Relaxed structures from a DFT study of the reaction H* + H* → H2(g) (recombinative desorption) at two bonded surface atoms (Ga-H and As-H) on otherwise clean GaAs(110), strained by +1.5% in its plane

They can include metastable forms and reference structures, such as a clean host or a free molecule. Learned potentials proposed many of the starting structures, and made any amorphous part.

A slab (As30Ga30H14), relaxed in r2SCAN+rVV10 with the first 24 atoms held:
74
Lattice="12.1603 0 0 0 11.4648 0 0 0 25" pbc="T T F"
H 0 0.535 6.032
H 4.053 0.535 6.032
H 8.107 0.535 6.032
H 2.027 3.788 6
H 6.08 3.788 6
H 10.134 3.788 6
H 0 6.267 6.032
H 4.053 6.267 6.032
H 8.107 6.267 6.032
H 2.027 9.52 6
H 6.08 9.52 6
H 10.134 9.52 6
As 0 1.433 7.271
As 4.053 1.433 7.271
As 8.107 1.433 7.271
Ga 2.027 2.866 7.271
Ga 6.08 2.866 7.271
Ga 10.134 2.866 7.271
As 0 7.165 7.271
As 4.053 7.165 7.271
As 8.107 7.165 7.271
Ga 2.027 8.599 7.271
Ga 6.08 8.599 7.271
Ga 10.134 8.599 7.271
Ga 4.063 5.651 9.219
Ga 8.103 5.65 9.216
Ga 12.156 5.651 9.216
Ga -0.001 11.382 9.218
Ga 4.054 11.378 9.206
Ga 8.106 11.386 9.22
As 2.028 4.242 9.267
As 6.081 4.229 9.277
As 10.132 4.235 9.272
As 2.026 9.964 9.274
As 6.081 9.965 9.274
As 10.132 9.97 9.268
As 4.059 1.364 11.191
As 8.107 1.352 11.22
As 12.156 1.351 11.223
Ga 2.02 2.772 11.21
Ga 6.095 2.785 11.248
Ga 10.128 2.781 11.232
As 4.057 7.073 11.232
As 8.112 7.08 11.22
As 12.15 7.086 11.216
Ga 2.027 8.496 11.224
Ga 6.086 8.503 11.228
Ga 10.129 8.519 11.225
As 6.095 4.195 13.235
As 10.122 4.241 13.225
As 2.023 4.279 13.177
As 2.022 9.976 13.21
As 6.105 9.984 13.215
As 10.116 9.997 13.207
Ga 4.064 11.35 13.159
Ga 4.108 5.652 13.277
Ga 8.079 5.659 13.257
Ga 12.139 5.675 13.255
Ga 12.153 11.396 13.259
Ga 8.104 11.46 13.293
Ga 1.86 2.455 14.724
Ga 2.033 8.09 14.728
Ga 6.085 8.101 14.74
Ga 10.129 8.115 14.724
Ga 10.099 2.37 14.775
As 4.091 1.484 15.04
Ga 6.277 2.819 15.269
As 8.108 1.186 15.425
As 12.126 1.173 15.416
As 4.058 6.923 15.398
As 8.112 6.924 15.385
As 12.156 6.931 15.381
H 3.896 0.562 16.222
H 6.083 3.674 16.551
